Relaxed structures from a DFT study of these cases:
- an O vacancy with 2 N in place of 2 O beside it near the interface of amorphous HfO2 on amorphous In2O3
- an O vacancy near the interface of amorphous HfO2 on amorphous In2O3

They can include metastable forms and reference structures, such as a clean host or a free molecule. Learned potentials proposed many of the starting structures, and made any amorphous part.

A periodic cell (Hf40In52N2O155, charge +3, net moment 1 μB), relaxed in r2SCAN:
249
Lattice="11 0 0 0 11 0 0 0 26.2338" pbc="T T T"
O 10.925 9.516 0
Hf 5.46 5.627 0.189
Hf 7.717 8.205 0.189
O 5.91 9.558 0.198
O 9.535 7.217 0.274
O 10.904 4.574 0.449
O 3.747 6.604 0.394
O 1.078 0.874 0.547
In 9.825 0.239 0.632
O 7.736 0.918 0.741
In 1.708 5.695 0.782
O 2.677 3.716 0.973
O 2.81 9.757 1.153
In 5.722 0.42 1.346
In 0.732 2.895 1.372
In 4.334 8.372 1.407
O 3.778 1.339 1.542
O 6.367 7.298 1.543
O 8.671 9.397 1.638
O 9.892 1.983 1.901
In 10.722 8.392 1.909
In 7.929 2.905 2.008
O 5.464 4.753 1.986
O 1.521 7.353 2.139
In 2.135 0.212 2.495
O 6.081 2.111 2.603
In 4.189 3.153 2.648
O 0.977 4.827 2.87
O 8.142 4.746 3.114
O 0.192 10.241 3.066
O 5.589 10.241 3.173
O 1.331 2.007 3.277
In 7.473 9.312 3.301
In 6.274 6.08 3.398
O 4.28 7.516 3.403
In 10.096 5.392 3.567
O 9.995 7.494 3.707
In 2.354 6.507 3.822
In 10.253 1.497 3.955
O 8.215 2.049 4.065
O 3.479 4.572 4.137
O 7.111 7.669 4.399
O 2.658 10.609 4.518
In 6.293 1.02 4.568
O 4.313 2.057 4.621
In 1.576 3.642 4.622
O 10.403 3.511 4.816
In 4.22 9.091 4.858
O 7.857 10.507 4.943
In 0.758 9.633 5.042
In 8.099 3.776 5.283
O 2.225 8.105 5.282
O 6.296 5.125 5.367
O 1.284 5.626 5.548
In 8.868 7.593 5.566
O 10.684 0.513 5.716
O 9.176 5.569 5.663
In 4.735 3.76 5.816
In 3.192 0.92 6.145
O 5.073 10.723 6.136
O 6.657 2.486 6.212
O 1.817 2.598 6.416
O 10.308 8.909 6.452
O 4.572 7.956 6.661
In 8.959 10.59 6.673
In 10.752 4.882 6.861
In 2.599 6.76 6.969
O 7.544 7.92 7.148
O 4.109 5.233 7.232
In 5.954 6.372 7.197
O 4.191 2.38 7.48
In 0.318 1.642 7.562
O 1.861 10.938 7.624
O 9.8 3.171 7.675
In 6.026 1.485 7.936
In 5.668 9.415 7.869
O 1.479 5.026 8.143
O 7.387 10.823 8.113
O 10.101 0.137 8.411
O 9.807 6.007 8.505
O 1.533 7.714 8.459
In 2.935 3.659 8.562
O 7.186 5.192 8.641
In 0.399 9.413 8.555
O 4.695 0 9.022
In 8.179 7.267 9.068
O 5.936 7.737 9.107
O 1.486 2.18 9.395
In 8.992 4.01 9.444
In 2.68 0.382 9.619
In 0.603 6.186 9.606
O 9.612 8.814 9.643
O 6.493 2.337 9.756
In 8.63 10.891 9.987
O 4.03 4.313 10.15
In 6.054 4.388 10.224
O 1.395 9.965 10.431
O 10.662 4.558 10.617
O 9.36 1.901 10.654
O 6.583 10.026 10.946
In 5.5 0.866 10.954
In 0.348 2.65 11.176
O 7.923 7.371 11.187
In 5.665 7.991 11.169
O 7.898 4.29 11.347
O 3.588 7.395 11.258
O 3.519 1.176 11.398
O 0.598 7.071 11.468
O 5.771 5.88 11.744
In 9.761 8.239 11.754
In 2.049 8.601 11.859
O 1.925 4.19 11.972
In 3.707 5.394 11.985
O 9.064 10.271 11.972
In 8.321 2.574 12.492
O 6.745 1.22 12.567
In 7.667 5.935 12.732
In 0.197 5.297 12.784
O 0.87 1.396 12.906
In 2.886 2.447 12.997
O 10.211 3.476 13.084
In 7.134 10.243 13.109
O 4.565 3.65 13.159
O 9.572 6.695 13.326
O 5.889 8.541 13.254
O 0.279 9.013 13.288
In 10.379 10.889 13.43
O 3.169 9.071 13.578
O 9.133 1.362 14.23
O 3.987 6.072 14.161
O 7.224 3.418 14.287
O 8.786 9.15 14.377
O 3.432 1.059 14.538
O 1.578 3.759 14.507
O 6.76 5.987 14.631
O 0.833 6.304 14.601
Hf 4.541 8.079 14.712
Hf 0.107 2.496 14.768
Hf 5.413 4.287 14.826
In 2.124 10.383 14.801
Hf 10.562 7.864 14.991
N 6.692 0.187 15.384
O 0.342 0.394 15.372
Hf 2.446 5.462 15.515
Hf 7.784 2.085 15.662
O 1.308 8.678 15.713
O 9.652 3.399 15.822
Hf 4.725 0.743 15.973
O 3.634 3.835 15.969
O 6.274 8.381 15.978
Hf 7.964 9.709 16.079
O 3.901 9.757 16.088
O 5.803 2.592 16.267
O 9.227 6.384 16.308
O 3.476 7.123 16.362
Hf 7.173 6.683 16.48
O 9.986 9.071 16.647
O 0.901 2.329 16.786
O 5.703 5.322 16.759
N 8.815 0.367 17.223
Hf 9.381 4.597 17.358
O 1.803 5.038 17.38
Hf 2.449 8.505 17.37
O 7.947 3.123 17.541
O 3.614 1.113 17.61
Hf 2.593 3.091 17.622
Hf 0.108 0.655 17.663
O 7.916 8.576 17.904
O 1.583 10.313 17.929
Hf 6.214 3.947 18.067
O 0.826 7.428 18.072
O 7.913 0.303 18.249
O 7.66 5.58 18.287
O 4.42 3.31 18.6
Hf 10.063 8.435 18.587
O 10.664 4.538 18.813
O 10.019 1.859 18.983
O 1.45 1.525 19.136
Hf 6.62 9.688 19.12
Hf 1.308 5.823 19.343
O 3.311 8.993 19.271
Hf 2.955 0.104 19.387
O 10.125 10.229 19.373
O 5.904 7.901 19.459
O 2.159 3.843 19.61
O 3.27 6.185 19.623
O 5.107 10.87 19.689
O 9.156 7.162 19.847
O 6.13 4.481 20.115
Hf 0.277 2.989 20.156
Hf 7.231 6.4 20.23
Hf 8.936 0.786 20.317
Hf 4.099 3.642 20.539
O 7.188 1.837 20.581
O 0.582 7.542 20.578
Hf 4.112 7.587 20.6
O 3.658 1.643 20.832
O 7.402 10.18 20.826
O 0.373 4.97 21.175
O 1.888 10.615 21.226
O 9.587 2.546 21.338
O 8.475 5.164 21.314
Hf 5.624 0.815 21.523
O 5.604 6.637 21.578
Hf 7.491 3.505 21.842
Hf 9.98 6.593 21.805
Hf 1.145 8.918 21.95
O 1.102 2.463 22.008
O 3.247 4.727 21.973
O 7.928 7.642 21.956
O 5.395 2.828 22.148
O 9.418 0.136 22.191
O 2.945 7.931 22.221
O 10.158 8.585 22.619
O 4.271 10.832 22.642
Hf 2.499 1.05 22.808
Hf 8.155 9.584 22.83
Hf 1.364 4.472 23.026
O 6.535 4.748 23.214
O 0.688 6.509 23.192
O 6.812 0.298 23.313
Hf 10.267 1.768 23.268
Hf 6.699 6.772 23.412
O 8.265 2.747 23.493
Hf 4.501 4.388 23.605
O 6.25 8.799 23.601
O 0.845 0.558 23.814
O 3.035 2.807 23.779
O 9.195 6.315 23.851
O 10.79 3.654 23.993
O 1.3 8.97 23.979
O 4.759 6.375 24.16
Hf 2.761 7.253 24.289
O 2.593 5.19 24.467
Hf 5.098 10.28 24.483
Hf 10.518 7.875 24.725
O 8.623 9.022 24.743
O 3.203 0.449 24.803
O 9.365 1.024 24.96
O 3.626 8.941 25.032
Hf 7.478 1.794 25.101
In 9.411 4.765 25.283
O 7.028 6.522 25.448
O 5.545 1.128 25.474
O 5.007 3.881 25.507
Hf 1.835 10.195 25.61
O 1.226 7.206 25.664
In 3.561 2.284 25.842
O 7.916 3.552 26.144

A periodic cell (Hf40In52N2O155, charge +2, net moment 2 μB), relaxed in r2SCAN:
249
Lattice="11 0 0 0 11 0 0 0 26.2338" pbc="T T T"
O 10.964 9.545 0.034
O 7.902 3.77 0.054
O 9.515 7.221 0.13
Hf 5.503 5.593 0.17
O 5.872 9.646 0.274
O 10.956 4.608 0.423
O 3.769 6.589 0.372
In 9.826 0.263 0.643
O 1.1 0.895 0.605
In 1.74 5.72 0.732
O 7.721 1.027 0.844
O 2.68 3.735 1.014
O 2.821 9.738 1.198
In 5.725 0.466 1.381
In 0.723 2.937 1.424
O 6.36 7.318 1.42
In 4.361 8.364 1.379
O 3.801 1.357 1.55
O 8.626 9.39 1.468
In 10.669 8.381 1.857
O 9.902 2.009 1.952
O 5.462 4.762 1.989
In 7.942 2.926 2.126
O 1.461 7.319 2.134
In 2.124 0.218 2.508
O 6.075 2.144 2.679
In 4.186 3.167 2.679
O 0.96 4.794 2.889
O 0.168 10.23 3.06
O 8.153 4.776 3.158
In 7.506 9.312 3.189
O 5.618 10.264 3.203
O 1.346 2.01 3.317
In 6.282 6.096 3.371
O 4.291 7.508 3.373
In 10.114 5.415 3.616
O 9.924 7.516 3.654
In 2.364 6.502 3.794
In 10.268 1.505 3.993
O 8.227 2.056 4.141
O 3.479 4.583 4.154
O 7.075 7.712 4.344
O 2.666 10.604 4.521
In 6.31 0.994 4.605
O 4.305 2.056 4.65
In 1.581 3.649 4.655
In 4.253 9.089 4.834
O 10.402 3.525 4.861
O 7.918 10.464 4.889
In 0.761 9.618 5.022
O 2.245 8.1 5.247
In 8.108 3.795 5.352
O 6.303 5.133 5.366
O 1.263 5.649 5.529
In 8.824 7.636 5.528
O 10.717 0.511 5.734
O 9.177 5.613 5.676
In 4.755 3.75 5.832
O 5.093 10.718 6.137
In 3.197 0.912 6.16
O 6.657 2.486 6.248
O 1.83 2.603 6.443
O 10.309 8.899 6.423
O 4.581 7.956 6.647
In 8.978 10.59 6.659
In 10.751 4.903 6.87
In 2.608 6.762 6.941
O 7.535 7.925 7.139
O 4.109 5.23 7.221
In 5.951 6.365 7.209
O 4.202 2.367 7.5
In 0.333 1.648 7.591
O 1.886 10.944 7.648
O 9.801 3.175 7.665
In 5.687 9.409 7.865
In 6.032 1.479 7.977
O 1.495 5.03 8.12
O 7.406 10.824 8.093
O 10.116 0.132 8.408
O 1.542 7.715 8.425
O 9.822 6 8.521
In 2.939 3.655 8.564
O 7.196 5.177 8.622
In 0.428 9.421 8.564
O 4.719 10.981 9.045
In 8.194 7.258 9.057
O 5.941 7.724 9.097
O 1.514 2.176 9.415
In 9.042 3.993 9.466
In 0.638 6.191 9.597
O 9.634 8.805 9.618
In 2.71 0.383 9.655
O 6.502 2.304 9.806
In 8.654 10.895 9.992
O 4.053 4.325 10.128
In 6.08 4.369 10.22
O 1.433 9.946 10.434
O 9.402 1.913 10.639
O 10.729 4.55 10.598
O 6.646 10.006 10.924
In 5.529 0.821 11.012
In 0.412 2.656 11.226
O 7.951 7.36 11.172
In 5.674 7.965 11.158
O 7.938 4.287 11.327
O 3.596 7.385 11.261
O 3.555 1.152 11.449
O 0.631 7.066 11.454
O 5.797 5.859 11.725
In 9.8 8.233 11.729
In 2.073 8.602 11.902
O 1.968 4.18 12.019
In 3.731 5.374 11.987
O 9.136 10.267 11.96
In 8.364 2.577 12.486
O 6.824 1.157 12.592
In 7.689 5.921 12.728
In 0.228 5.317 12.776
O 0.942 1.39 12.924
In 2.947 2.405 13.107
O 10.287 3.49 13.059
In 7.231 10.14 13.099
O 4.603 3.645 13.152
O 5.911 8.498 13.216
O 9.579 6.712 13.318
O 0.286 8.982 13.257
In 10.422 10.87 13.474
O 3.218 9.1 13.594
O 4.012 6.082 14.145
O 9.224 1.439 14.154
O 7.277 3.464 14.228
O 8.826 9.243 14.451
O 1.634 3.721 14.555
O 6.771 6.011 14.612
O 0.848 6.302 14.594
O 3.558 1.082 14.702
Hf 4.587 8.078 14.723
Hf 0.124 2.498 14.795
Hf 5.479 4.277 14.812
In 2.229 10.433 14.849
Hf 10.55 7.874 14.991
N 6.742 0.263 15.059
O 0.437 0.409 15.346
Hf 2.477 5.477 15.486
Hf 7.896 2.128 15.677
O 1.296 8.698 15.676
O 9.688 3.533 15.751
O 6.312 8.412 15.929
O 3.694 3.866 15.964
O 3.91 9.725 16.139
Hf 4.875 0.656 16.186
Hf 8.058 9.87 16.243
O 5.879 2.586 16.292
O 9.24 6.432 16.283
O 3.479 7.123 16.351
Hf 7.193 6.735 16.451
N 9.094 0.657 16.732
O 5.745 5.34 16.735
O 9.985 9.039 16.674
O 0.886 2.338 16.86
Hf 9.405 4.649 17.331
Hf 2.402 8.494 17.339
O 1.824 5.044 17.359
Hf 2.641 3.099 17.541
O 7.999 3.184 17.533
O 6.424 10.815 17.452
Hf 0.04 0.64 17.66
O 3.591 1.127 17.724
O 1.581 10.305 17.889
Hf 6.239 3.97 18.049
O 0.788 7.388 18.042
O 7.945 8.573 17.958
O 7.683 5.615 18.274
O 4.423 3.378 18.581
Hf 10.036 8.427 18.605
O 10.65 4.536 18.823
O 9.88 1.847 18.98
Hf 6.42 9.605 19.017
O 1.276 1.387 19.294
Hf 1.297 5.779 19.308
O 3.172 8.865 19.303
O 10.082 10.271 19.282
Hf 2.834 0.067 19.425
O 5.802 7.73 19.352
O 2.09 3.754 19.562
O 3.293 5.984 19.696
O 9.181 7.113 19.887
O 4.921 10.639 19.953
Hf 0.202 2.95 20.144
O 6.17 4.479 20.11
Hf 7.228 6.408 20.199
Hf 8.898 0.742 20.364
Hf 4.011 3.682 20.506
O 0.633 7.484 20.542
O 7.576 10.126 20.508
O 7.107 1.762 20.557
Hf 4.093 7.487 20.564
O 3.563 1.671 20.814
O 0.354 4.958 21.191
O 1.839 10.591 21.292
O 9.491 2.587 21.353
O 8.391 5.208 21.426
Hf 5.474 0.81 21.501
O 5.604 6.61 21.619
Hf 7.427 3.466 21.795
Hf 10 6.557 21.786
O 7.814 7.737 21.92
Hf 1.208 8.837 21.929
O 3.186 4.704 22.022
O 1.001 2.482 22.059
O 5.31 2.869 22.102
O 9.401 0.154 22.229
O 3.012 7.875 22.248
O 10.206 8.569 22.517
O 4.143 10.9 22.74
Hf 8.19 9.554 22.791
Hf 2.387 1.057 22.864
O 6.631 10.908 23.005
Hf 1.3 4.473 23.067
O 0.696 6.536 23.202
Hf 10.176 1.845 23.322
O 6.548 4.639 23.295
O 8.037 2.465 23.413
Hf 6.776 6.651 23.387
Hf 4.477 4.338 23.604
O 2.964 2.809 23.822
O 9.144 6.444 23.784
O 0.765 0.645 23.923
O 10.603 3.787 23.959
O 1.343 9.039 23.951
O 4.814 6.308 24.199
O 6.503 8.61 24.165
Hf 2.818 7.246 24.307
O 2.572 5.189 24.512
Hf 5.135 10.302 24.471
Hf 10.562 7.975 24.663
O 8.855 9.244 24.698
O 3.207 0.464 24.907
O 3.677 8.936 25.04
O 9.353 1.285 25.118
Hf 7.472 2.082 25.291
O 5.667 1.107 25.362
O 5.029 3.804 25.518
In 9.362 5.094 25.455
O 7.151 6.367 25.456
O 1.271 7.297 25.657
Hf 1.867 10.174 25.661
In 3.494 2.302 25.875
Hf 7.581 8.29 26.139

A periodic cell (Hf40In52N2O155), relaxed in r2SCAN:
249
Lattice="11 0 0 0 11 0 0 0 26.2338" pbc="T T T"
O 10.875 9.485 0.008
Hf 7.698 8.148 0.227
O 5.827 9.469 0.229
Hf 5.525 5.491 0.321
O 9.512 7.175 0.295
O 10.965 4.553 0.379
O 1.062 0.824 0.546
In 9.821 0.223 0.626
In 1.773 5.687 0.606
O 3.851 6.463 0.573
O 7.714 0.849 0.727
O 2.696 3.663 0.991
O 2.8 9.662 1.123
In 5.714 0.33 1.378
In 0.733 2.897 1.404
In 4.348 8.298 1.469
O 3.765 1.261 1.587
O 6.45 7.224 1.661
O 8.643 9.346 1.68
O 9.873 1.969 1.895
In 10.69 8.322 1.918
In 7.901 2.877 2.038
O 5.58 4.605 2.093
O 1.476 7.242 2.097
In 2.109 0.138 2.458
O 6.088 1.998 2.634
In 4.186 3.066 2.679
O 0.978 4.732 2.863
O 8.247 4.765 2.938
O 0.189 10.171 3.055
O 5.594 10.14 3.199
O 1.33 1.935 3.275
O 4.245 7.499 3.445
In 7.464 9.173 3.352
In 6.492 5.936 3.453
In 10.127 5.333 3.593
In 2.354 6.445 3.79
O 10.023 7.457 3.77
In 10.248 1.447 3.933
O 8.216 2.052 4.105
O 3.49 4.509 4.143
O 7.155 7.566 4.52
O 2.649 10.555 4.508
In 6.303 0.944 4.585
O 4.319 2.001 4.641
In 1.583 3.585 4.621
O 10.435 3.43 4.804
In 4.218 9.047 4.904
O 7.887 10.469 4.909
In 0.761 9.575 5.029
O 2.224 8.047 5.296
O 6.392 4.991 5.411
O 1.279 5.578 5.524
In 8.239 3.576 5.561
O 9.188 5.466 5.626
O 10.67 0.455 5.69
In 8.947 7.494 5.69
In 4.765 3.704 5.82
In 3.187 0.86 6.145
O 5.069 10.684 6.155
O 6.646 2.365 6.255
O 1.801 2.531 6.405
O 10.342 8.891 6.474
O 4.597 7.929 6.715
In 8.948 10.534 6.668
In 10.765 4.859 6.896
In 2.61 6.721 6.981
O 4.144 5.197 7.2
In 5.99 6.327 7.168
O 7.557 7.89 7.206
O 9.614 3.079 7.43
In 0.305 1.56 7.516
O 4.171 2.34 7.487
O 1.85 10.88 7.613
In 5.965 1.366 7.941
In 5.716 9.308 8.004
O 1.528 5.004 8.099
O 7.376 10.76 8.065
O 9.977 6.371 8.182
O 10.087 0.083 8.41
O 1.633 7.692 8.529
In 2.94 3.617 8.581
O 7.277 5.093 8.567
In 0.394 9.333 8.561
O 4.655 10.935 9.012
In 8.234 7.128 9.094
O 5.967 7.553 9.169
O 1.468 2.149 9.328
In 8.729 3.507 9.335
In 2.648 0.356 9.624
In 0.559 6.124 9.56
O 6.564 2.337 9.692
O 9.608 8.796 9.707
O 10.495 4.364 10.041
In 8.584 10.733 10.035
O 4.065 4.368 10.105
In 6.063 4.47 10.2
O 1.387 9.93 10.441
O 9.297 1.752 10.596
O 6.631 9.948 10.654
In 5.546 0.74 10.952
In 0.299 2.768 11.079
O 7.881 4.229 11.242
O 7.992 7.206 11.214
O 3.58 1.244 11.302
O 3.672 7.434 11.291
In 5.812 7.982 11.264
O 0.572 6.972 11.433
O 1.891 4.306 11.746
O 5.825 5.868 11.827
In 9.748 8.193 11.79
In 2.039 8.538 11.864
In 3.73 5.435 11.964
O 8.94 10.177 12.155
In 8.24 2.544 12.384
O 6.71 1.116 12.587
O 0.897 1.529 12.712
In 7.766 5.728 12.829
In 2.888 2.489 12.924
O 10.212 3.621 12.855
In 0.342 5.335 12.899
O 4.514 3.741 13.141
O 0.255 8.996 13.177
O 5.938 8.747 13.296
In 10.486 10.949 13.318
O 9.599 6.706 13.399
O 3.153 9.017 13.581
In 7.261 10.337 13.598
O 9.204 1.545 13.943
O 7.283 3.706 14.066
O 4.067 6.124 14.207
O 1.545 3.9 14.332
O 3.576 1.145 14.432
O 0.96 6.454 14.563
Hf 0.054 2.59 14.683
O 6.823 6.242 14.661
Hf 5.455 4.467 14.778
Hf 4.618 8.146 14.787
In 2.262 10.427 14.76
O 8.977 9.286 14.901
Hf 10.513 7.865 14.981
O 0.562 0.505 15.079
N 6.833 0.349 15.524
Hf 2.49 5.524 15.523
Hf 7.943 2.26 15.601
O 9.732 3.825 15.602
O 1.09 8.84 15.753
Hf 4.822 0.883 15.928
O 3.637 3.9 15.922
O 3.941 9.902 15.99
O 5.902 2.807 16.166
O 6.071 8.479 16.196
O 3.349 7.268 16.312
O 9.374 6.668 16.367
N 9.379 1.118 16.458
Hf 7.222 6.973 16.536
O 1.001 2.465 16.571
Hf 8.427 10.371 16.626
O 5.722 5.506 16.713
Hf 9.431 4.782 17.285
Hf 0.157 0.767 17.422
O 1.797 5.106 17.384
Hf 2.294 8.579 17.362
O 8.033 3.334 17.454
O 10.267 9.842 17.451
O 3.789 1.267 17.59
Hf 2.605 3.147 17.623
O 1.804 10.507 17.746
Hf 6.238 4.096 17.961
O 8.057 8.569 17.965
O 0.768 7.468 18.137
O 7.671 5.703 18.254
O 7.824 0.063 18.581
O 4.423 3.53 18.562
O 10.655 4.435 18.772
Hf 10.09 8.46 18.907
O 1.558 1.681 18.958
O 10.147 1.509 19.087
O 3.247 9.023 19.205
Hf 6.558 9.65 19.153
Hf 2.981 0.18 19.299
Hf 1.26 5.799 19.371
O 5.872 7.782 19.383
O 2.143 3.885 19.644
O 3.203 6.196 19.645
O 5.041 10.845 19.72
O 9.11 7.052 19.956
Hf 0.257 2.914 20.125
O 6.17 4.476 20.1
Hf 8.865 0.646 20.346
Hf 7.171 6.375 20.252
O 10.254 9.877 20.264
Hf 4.101 3.708 20.523
Hf 4.037 7.644 20.54
O 0.496 7.501 20.603
O 7.161 1.797 20.686
O 3.687 1.71 20.776
O 7.178 10.105 20.984
O 1.892 10.735 21.134
O 0.307 4.928 21.178
O 9.556 2.482 21.314
O 8.434 5.108 21.381
Hf 5.572 0.805 21.512
O 5.488 6.646 21.555
Hf 0.844 9.123 21.776
Hf 7.428 3.484 21.877
Hf 9.911 6.508 21.866
O 1.089 2.463 21.975
O 3.192 4.719 22.004
O 7.82 7.57 22.017
O 2.764 8.048 22.051
O 5.339 2.852 22.179
O 9.23 0.14 22.332
O 10.015 8.521 22.674
O 4.223 10.86 22.666
Hf 2.453 1.041 22.784
Hf 8.05 9.538 22.872
Hf 1.317 4.421 23.025
Hf 10.201 1.747 23.244
O 0.654 6.444 23.207
O 6.448 4.759 23.251
Hf 6.502 6.782 23.409
O 6.736 0.307 23.455
O 8.215 2.76 23.535
Hf 4.425 4.374 23.641
O 6.154 8.812 23.625
O 0.777 0.526 23.712
O 2.962 2.792 23.813
O 1.168 9 23.836
O 9.207 6.264 23.928
O 10.744 3.614 23.979
O 4.571 6.408 24.027
Hf 2.62 7.278 24.022
O 2.487 5.202 24.52
Hf 5.014 10.279 24.505
Hf 10.462 7.855 24.714
O 3.11 0.401 24.823
O 8.558 8.999 24.799
O 3.527 8.887 24.912
O 9.352 1.063 24.993
Hf 7.424 1.726 25.098
In 9.381 4.679 25.295
O 4.946 3.862 25.537
O 6.891 6.541 25.453
O 5.464 1.101 25.558
O 1.275 7.351 25.62
Hf 1.798 10.046 25.582
In 3.506 2.208 25.872
O 7.83 3.539 26.169

A periodic cell (Hf40In52N2O155, charge +1, net moment 1 μB), relaxed in r2SCAN:
249
Lattice="11 0 0 0 11 0 0 0 26.2338" pbc="T T T"
O 10.91 9.496 0.04
Hf 7.717 8.208 0.237
O 5.895 9.511 0.191
Hf 5.458 5.571 0.272
O 9.54 7.213 0.308
O 10.977 4.571 0.351
O 1.095 0.82 0.542
In 9.842 0.244 0.602
O 7.741 0.85 0.672
O 3.819 6.56 0.654
In 1.748 5.726 0.754
O 2.7 3.686 0.986
O 2.875 9.668 1.229
In 5.737 0.365 1.338
In 0.738 2.915 1.386
O 3.779 1.288 1.565
In 4.46 8.361 1.607
O 6.461 7.333 1.713
O 8.672 9.386 1.695
O 9.883 1.986 1.869
In 7.919 2.927 2.006
O 5.58 4.671 2.047
In 10.676 8.373 1.975
O 1.457 7.309 2.203
In 2.144 0.185 2.504
O 6.107 2.03 2.591
In 4.202 3.123 2.636
O 0.965 4.763 2.835
O 8.237 4.801 2.942
O 5.568 10.1 3.1
O 0.208 10.223 3.087
O 1.33 1.972 3.271
In 7.455 9.167 3.345
In 6.472 5.976 3.456
In 10.12 5.366 3.596
O 4.285 7.501 3.557
O 9.98 7.482 3.789
In 10.248 1.468 3.914
In 2.378 6.504 3.863
O 8.226 2.095 4.074
O 3.484 4.558 4.122
In 6.299 0.992 4.545
O 2.664 10.576 4.522
O 4.301 2.062 4.586
In 1.59 3.622 4.607
O 7.142 7.592 4.562
O 10.446 3.46 4.8
O 7.882 10.516 4.853
In 4.242 9.082 4.986
In 0.78 9.621 5.063
O 6.381 5.033 5.41
O 2.236 8.093 5.378
In 8.235 3.605 5.544
O 1.286 5.603 5.54
O 9.185 5.48 5.635
O 10.663 0.492 5.685
In 8.941 7.507 5.712
In 4.755 3.747 5.792
In 3.187 0.912 6.117
O 5.091 10.791 6.085
O 6.635 2.412 6.21
O 1.791 2.581 6.421
O 10.336 8.918 6.475
In 8.941 10.568 6.62
O 4.621 8.011 6.797
In 10.768 4.849 6.888
In 2.604 6.754 7.043
O 4.129 5.23 7.196
In 5.981 6.35 7.153
O 7.571 7.9 7.252
O 4.175 2.373 7.447
O 9.62 3.074 7.446
In 0.288 1.569 7.515
O 1.828 10.899 7.57
In 5.952 1.353 7.854
O 7.389 10.794 8.003
O 1.504 5.018 8.13
In 5.804 9.29 8.142
O 9.997 6.374 8.165
O 10.071 0.076 8.402
In 2.901 3.601 8.534
In 0.35 9.314 8.542
O 7.301 5.033 8.581
O 1.625 7.698 8.605
O 4.616 10.947 8.942
In 8.254 7.064 9.095
O 5.938 7.403 9.137
O 1.429 2.15 9.349
In 8.705 3.451 9.357
In 2.613 0.348 9.573
O 6.567 2.282 9.641
In 0.521 6.112 9.594
O 9.618 8.753 9.733
In 8.599 10.697 10.003
O 4.022 4.245 10.115
O 10.425 4.379 10.108
In 6.029 4.401 10.159
O 6.598 9.841 10.388
O 1.327 9.958 10.413
O 9.296 1.719 10.656
In 5.543 0.657 10.852
In 0.257 2.771 11.115
O 7.98 7.182 11.191
In 5.749 7.883 11.16
O 3.575 1.144 11.276
O 7.811 4.123 11.305
O 3.602 7.366 11.29
O 0.543 6.947 11.486
O 1.829 4.242 11.818
O 5.782 5.805 11.762
In 9.723 8.182 11.849
In 1.986 8.539 11.769
In 3.687 5.363 11.933
O 8.881 10.15 12.121
In 8.198 2.439 12.45
O 6.698 0.959 12.505
In 7.762 5.72 12.729
O 0.852 1.504 12.8
In 2.884 2.412 12.825
O 10.155 3.599 12.924
In 0.267 5.371 13.003
O 4.49 3.661 13.114
O 5.811 8.729 13.067
O 0.25 9.024 13.261
O 9.555 6.726 13.441
O 3.097 9.127 13.436
In 10.38 10.91 13.373
In 7.163 10.218 13.587
O 9.174 1.472 14.098
O 3.983 6.058 14.116
O 7.164 3.337 14.154
O 3.524 1.115 14.403
O 1.456 3.976 14.391
Hf 4.457 8.067 14.548
O 6.833 5.886 14.575
Hf 0.034 2.617 14.684
O 0.858 6.487 14.739
In 2.172 10.452 14.656
Hf 5.425 4.306 14.769
O 8.933 9.339 14.762
O 0.485 0.526 15.217
Hf 10.513 7.974 15.195
Hf 2.464 5.511 15.531
N 6.772 0.25 15.551
O 6.096 8.306 15.577
Hf 7.863 2.177 15.707
O 9.639 3.696 15.683
O 1.218 8.915 15.789
Hf 4.754 0.829 15.907
O 3.611 3.845 15.906
O 3.86 9.866 16.001
O 3.398 7.229 16.247
O 5.852 2.699 16.271
O 9.221 6.567 16.301
Hf 7.109 6.866 16.391
N 9.361 0.911 16.624
O 0.972 2.52 16.623
Hf 8.274 10.088 16.584
O 5.673 5.42 16.703
O 10.021 9.076 17.142
Hf 9.376 4.775 17.317
Hf 2.534 8.659 17.323
Hf 0.291 0.833 17.448
O 1.898 5.111 17.427
O 3.606 1.182 17.494
O 8.007 3.253 17.547
Hf 2.645 3.166 17.642
O 7.364 8.598 17.663
Hf 6.232 4.067 18.017
O 1.513 10.321 18.108
O 1.058 7.487 18.189
O 7.641 5.698 18.256
O 4.457 3.385 18.608
O 7.98 10.88 18.595
O 10.691 4.537 18.756
O 10.145 1.623 18.991
O 1.585 1.717 18.981
Hf 10.457 8.523 19.026
O 3.571 9.083 19.138
Hf 6.437 9.719 19.164
Hf 3.012 0.217 19.357
Hf 1.381 5.833 19.39
O 5.098 0.131 19.639
O 5.92 7.872 19.626
O 2.189 3.914 19.656
O 3.33 6.194 19.729
O 9.168 7.256 19.837
Hf 0.275 2.996 20.109
O 6.167 4.541 20.105
Hf 7.235 6.438 20.244
O 10.365 10.066 20.235
Hf 8.901 0.677 20.29
O 7.211 1.874 20.64
Hf 4.133 3.763 20.559
O 0.587 7.631 20.681
Hf 4.102 7.66 20.674
O 3.658 1.76 20.867
O 7.098 10.188 21.008
O 2.078 10.677 21.089
O 0.359 5.017 21.168
O 9.609 2.53 21.273
O 8.511 5.181 21.323
Hf 5.64 0.87 21.522
O 5.524 6.607 21.657
Hf 7.489 3.545 21.851
Hf 9.965 6.617 21.867
O 1.128 2.538 21.956
O 3.219 4.749 22.036
O 7.882 7.614 21.984
Hf 0.922 9.284 21.978
O 5.396 2.909 22.164
O 2.814 8.082 22.176
O 9.157 0.203 22.274
Hf 2.522 1.083 22.72
O 10.054 8.604 22.707
O 4.286 10.895 22.657
Hf 8.052 9.588 22.864
Hf 1.335 4.463 23.036
O 0.727 0.315 23.21
Hf 10.231 1.744 23.165
O 6.535 4.763 23.283
O 0.61 6.458 23.282
O 6.773 0.316 23.474
O 8.25 2.742 23.476
Hf 6.637 6.776 23.456
O 6.176 8.807 23.608
Hf 4.477 4.4 23.659
O 3 2.798 23.815
O 9.145 6.304 23.898
O 10.769 3.597 23.962
O 1.222 8.971 23.976
Hf 2.679 7.276 24.139
O 4.687 6.388 24.191
O 2.536 5.217 24.505
Hf 5.039 10.271 24.496
O 3.012 0.386 24.774
Hf 10.482 7.869 24.766
O 8.573 9.022 24.797
O 9.425 1.06 24.938
O 3.595 8.888 24.996
Hf 7.465 1.718 25.061
In 9.403 4.686 25.257
O 5.452 1.119 25.514
O 6.945 6.562 25.518
O 4.952 3.879 25.553
O 1.305 7.337 25.7
Hf 1.878 9.992 25.731
In 3.503 2.205 25.853
O 7.889 3.514 26.124
